Calculated properties

HSE predicts that vacancy–impurity complex Si_B–V_N in 2D h-BN (free-standing monolayer) (remark: not checked against measurements) has a formation energy when neutral (from diamond-structure Si, α-B and N2 gas) of 7.44 eV.
HSE gives Ag substituting for Te in free-standing monolayer 2H-MoTe2 (remark: not checked against measurements) a formation energy when neutral (from fcc Ag and solid Te) of 2.54 eV.
r²SCAN+rVV10 predicts that Mg on In's site in free-standing monolayer InSe (remark: a lower bound, as the guest's own compounds aren't counted; not checked against measurements) has a defect formation energy in the neutral charge state, In-rich limit, hcp Mg reference of 0.00 eV and a defect formation energy in the neutral charge state, Se-rich limit, hcp Mg reference of -1.20 eV.
rev-vdW-DF2 gives Pd on W's site in free-standing monolayer 2H-WS2 (remark: not checked against measurements) a charge-neutral formation energy from face-centered cubic palladium and body-centered cubic tungsten of 4.78 eV.
rev-vdW-DF2 gives an adjacent V_Mo–H_ad pair in a free-standing 2H-MoSe2 monolayer (remark: not checked against measurements) a formation energy when neutral (from H2 gas and bcc Mo) of 5.58 eV.
HSE predicts that C on Se's site in free-standing monolayer WSe2 (2H) under 2% biaxial tension (remark: a lower bound, as the guest's own compounds aren't counted; not checked against measurements) has an E_f (q = 0), W-rich, μ_C from graphite of 2.43 eV and an E_f (q = 0), Se-rich, μ_C from graphite of 3.39 eV.
r²SCAN+rVV10 gives a missing Sn atom in free-standing puckered monolayer SnS (remark: not checked against measurements) a formation energy of the neutral defect relative to α-Sn of 1.56 eV, a ΔE_f, neutral charge state, Sn-rich conditions of 1.56 eV and a ΔE_f, neutral charge state, S-rich conditions of 0.79 eV.
rev-vdW-DF2 predicts that Cl substituting for S in free-standing monolayer 1T-HfS2 (remark: depends on the cell's size; not checked against measurements) has a neutral-defect formation energy versus Cl2(g) and α-S of -0.35 eV.